1. triclinic C18H16N4O2 (space group P-1, No. 2), under 6 GPa: LMBJ (remark: doubtful) mean electron mass 4.63 electron masses
2. monoclinic V2Se3 (space group C2/m, No. 12), under uniaxial strain of -0.8% in the [010] direction: vdW-DF-C09 (remark: doubtful: the average over energy may be far from the value at the Fermi level itself, and can even change the other way) density of states within about 0.2 eV of the Fermi level 0.411 states/eV per atom
3. tetragonal Rb2TiWN4 (space group I-4, No. 82): r2SCAN+SOC volume 18.6 Å³ per atom
4. orthorhombic PbZrO3 (space group Amm2, No. 38), [100]–[010] shear strain: +4.5%: EV93 calculated band gap 3.04 eV